Simulation summary

crystal; space group; theory; DOS near EF (about ±0.4 eV) [states/eV per atom]; spin polarization near the Fermi level [%]; largest atomic spin magnetic moment [μ_B]
Fe3Pt2Ni5; P4/mmm; GGA-PBEsol; 1.138; -37.64; 2.741